Simulation summary

Within r2SCAN, Ti2PtGa (space group P4/mmm) is found to have a C11 of 187 GPa, a C12 of 144 GPa, a C13 of 141 GPa, a C33 of 228 GPa, a C44 of 91.8 GPa and a C66 of 78.5 GPa.

Within r2SCAN+rVV10, C4H6N11NaO2 (space group C2/c) (remark: elastically unstable) is found to have a C11 of 30.3 GPa, a C12 of 25.3 GPa, a C13 of 29.6 GPa, a C22 of 48.8 GPa, a C23 of 29.7 GPa and a C33 of 35.6 GPa.

GaZrRh2 (space group I4/mmm) was studied in r2SCAN, where its C11 equals 257 GPa, its C12 equals 173 GPa, its C13 equals 159 GPa, its C33 equals 276 GPa, its C44 equals 86.4 GPa and its C66 equals 133 GPa.

ZnNa2Si2O6 (space group C2/c) was studied in r2SCAN, where its C11 equals 108 GPa, its C12 equals 55.2 GPa, its C13 equals 59.8 GPa, its C22 equals 125 GPa, its C23 equals 51.9 GPa and its C33 equals 148 GPa.

Within r2SCAN+rVV10, RhLa3Te2 (space group I4/mmm) is found to have a C11 of 79.6 GPa, a C12 of 54.5 GPa, a C13 of 26.1 GPa, a C33 of 128 GPa, a C44 of 22.4 GPa and a C66 of 48.3 GPa.

Within r2SCAN+U, Sr2Fe2P3O12F2 (space group P-1) is found to have a C45 of -5.0 GPa, a C46 of 3.2 GPa and a C56 of 14.1 GPa.

Within r2SCAN, IrY4Si3 (space group Pmm2) is found to have a C11 of 148 GPa, a C12 of 77.7 GPa, a C13 of 66.5 GPa, a C22 of 145 GPa, a C23 of 57.8 GPa and a C33 of 160 GPa.

PdNdAs (space group P63/mmc) was studied in r2SCAN, where its C11 equals 193 GPa, its C12 equals 99.7 GPa, its C13 equals 64.9 GPa, its C33 equals 131 GPa and its C44 equals 38.7 GPa.

Sc6PtO12 (space group R-3) was studied in r2SCAN, where its C15 equals 7.1 GPa.

Within r2SCAN, NiBaSi (space group Cmce) is found to have a C11 of 72.8 GPa, a C12 of 28.8 GPa, a C13 of 28.2 GPa, a C22 of 124 GPa, a C23 of 67.9 GPa and a C33 of 122 GPa.

Within r2SCAN, Sn4Ga3 (space group C2/m) is found to have a C46 of 20.1 GPa.

Within r2SCAN, BiGa2In6 (space group C2/m) is found to have a C11 of 51.4 GPa, a C12 of 31.4 GPa, a C13 of 47.2 GPa, a C22 of 46.0 GPa, a C23 of 34.3 GPa and a C33 of 50.4 GPa.